1. Zr4S5Se3, sheet, +3.2% biaxial strain in its plane: HSE06@PBE conduction band minimum below the vacuum level 4.65 eV
2. molybdenum ditelluride (MoTe2), 2D form: PW91 conduction band minimum below the vacuum level 3.67 eV